DFT (PBEsol) gives RbK2B2Ta3O12 [Amm2, No. 38] an electron effective mass of 0.54 m_e. HSE06@PBE predicts that a SnF2(1 1 1) slab [Fm-3m, No. 225] (slab thickness = 16.7 Å) has a calculated minimum vertical band gap of 4.355 eV. revTPSS gives TiNbO4 [Imm2] (remark: doubtful) a near-Fermi-level density of states (DOS, window half-width ≈ 0.4 eV) of 0.510 states/eV per atom. DFT (PBEsol) gives LaSiGeNbO8 [I-4m2] a cell volume per atom of 12 Å³/atom. DFT (PBEsol) predicts that a neutral vacancy on the Cl sublattice (V_Cl) in ordered AgCl0.5Br0.5 [R-3m, No. 166] (biaxial ε∥ = -1.5% in (0001) ({111} in cubic indices), 28 atoms/cell) has a calculated largest eigenvalue gap in the neighborhood of the Fermi level of 0.660 eV and a calculated E_LUMO − E_HOMO of 0.000 eV. DFT (PBEsol) predicts that an orthorhombic PtSi(0 1 0) slab [Pnma, No. 62] (slab thickness = 9.1 Å) (remark: doubtful: it includes the strain energy of another functional's geometry) has a surface energy σ of 1.7 J m⁻². DFT (PBE) gives Sr2HfSnO6 [I4/m, No. 87] a lattice parameter a of 5.772 angstrom, a lattice constant c of 8.311 angstrom, a theoretical density of 6.818 g/cm3, a ⟨dNN⟩ of 2.188 angstrom and a shortest interatomic distance d_min of 2.073 angstrom. PBE+D3 predicts that In2SeS [R3m] has an electron effective mass of 0.10 m_e. DFT (PBE) predicts that a GeSi3C3Sn(11-20) slab [P3m1, No. 156] (slab thickness = 6.8 Å) has a calculated VBM–CBM gap of 0.4 eV. hybrid DFT (HSE06) gives Cl on the Se site (Cl_Se) (3-fold site) in Cu3Co3S4Se2 [P3m1, No. 156] (16.7% Cl-doped) (remark: doubtful) a total spin magnetic moment of the cell of 14.65 Bohr magnetons. DFT (r2SCAN) predicts that In4Ga2Al3Sb3As6 [Cm, No. 8] (remark: doubtful: so small a gap may close between the k-points) has a calculated VBM–CBM gap of 0.1 eV. DFT-LDA predicts that a β-Si3N4(0001) slab (slab thickness = 7.3 Å) has a VBM depth below vacuum of 5.9 eV. BLYP predicts that a (1 0 0)-oriented surface of lautite (CuAsS) (slab thickness = 11.3 Å) has an EA of 3.9 eV. Experimentally, bulk Pt0.5Ni0.5 (alloy, disordered fcc, Fm-3m) has a band gap of 0 eV (a metal, no gap). DFT (PBEsol) gives a NiPt(10-10) slab [R-3m, No. 166] (slab thickness = 3.8 Å) a calculated VBM–CBM gap of 0.0 eV. DFT (r2SCAN) gives a neutral I antisite on the Bi site (I_Bi) in AgBiAsI [R3m, No. 160] (supercell size: 28 atoms, reference: pure elements) an E_f of 0.7 eV. DFT-LDA gives ZrSnS4 [C2/m, No. 12] a near-Fermi-level density of states (DOS, window half-width ≈ 0.2 eV) of 0.124 states/eV per atom. DFT-LDA predicts that a neutral vacancy on the Se sublattice (V_Se) in β-InSe (32-atom supercell at +1.5% (0001) epitaxial strain) has a calculated E_LUMO − E_HOMO of 0.249 eV. PW91 gives a neutral As antisite on the Ga site (As_Ga) (site 1 of 5) in Ga5AlP4As2 [P3m1, No. 156] (36-atom supercell) a calculated E_LUMO − E_HOMO of 0.000 eV. RPBE predicts that the (11-20) surface of InGaNAs [P3m1] (7.4 Å film) has a VBM depth below vacuum of 4.6 eV. DFT (r2SCAN) gives SiGeC2 [P-4m2] a formation energy from the elements of 0.0 eV per atom. DFT (PBEsol) gives a LiSc2Pt(1 1 0) slab [Fm-3m, No. 225] (slab thickness = 6.9 Å) a workfunction of 3.5 eV. WC predicts that a neutral Si antisite on the Ni site (Si_Ni) in CoNiSi4 [R-3m, No. 166] (supercell size: 24 atoms, reference: pure elements) (remark: doubtful: it includes the strain energy of another functional's geometry) has an E_f of 3.2 eV. DFT-LDA gives Pt2NiCuAl5 [P3m1] (remark: doubtful: it includes the strain energy of another functional's geometry) a formation energy from the elements of -0.5 eV per atom. vdW-DF-C09 gives a nanosheet of SnMoO5 [P2_1/m, No. 11] (layer count 2) an EA of 6.0 eV.